Simulation summary

At the HSE06 hybrid DFT level, Sc₃HfO₆ (scandium hafnium oxide) (P2₁/m) shows an atomic volume of 10.9 Å³ per atom.
According to PET-OMat-S (machine-learned potential), NaTl₂CrCl₆ (sodium thallium chromium chloride) (P3̄m1) has an atomic volume of 30.3 Å³ per atom.
According to HSE06 hybrid DFT, TaNb3Sn2O12 (P1) has an atomic volume of 13.0 Å³ per atom.
According to r2SCAN+D3(BJ), Pd₈Cd₃Ga intermetallic (P1) has an atomic volume of 15.6 Å³ per atom.
According to PET-OMat-S (machine-learned potential), NiAu2Zn3 (P4/mmm) has an atomic volume of 14.8 Å³ per atom.
According to DFT (PBEsol), HfTiCr₆C₄N₄ (P1̄) (remark: doubtful: it relaxed to a cell whose proportions differ from the given one's by over 8%) has an atomic volume of 8.8 Å³ per atom.
According to HSE06 hybrid DFT, Ti₂NiPd intermetallic (Cmmm) has an atomic volume of 14.2 Å³ per atom.
According to r2SCAN meta-GGA, Y₄ScAs₅ (yttrium scandium arsenide) (I4/m) has an atomic volume of 23.9 Å³ per atom.
According to Stillinger-Weber (force field), Zn₂TeSe (Pmc2₁) has an atomic volume of 25.6 Å³ per atom.
At the r2SCAN meta-GGA level, YScZnIn intermetallic (P4₂/mmc) shows an atomic volume of 22.7 Å³ per atom.
At the MACE-MPA-0 (machine-learned potential) level, Zr₂NiPt intermetallic (Pmc2₁) shows an atomic volume of 18.2 Å³ per atom.
According to SevenNet-0 (machine-learned potential), Ag₈Cu intermetallic (P1̄) has an atomic volume of 17.4 Å³ per atom.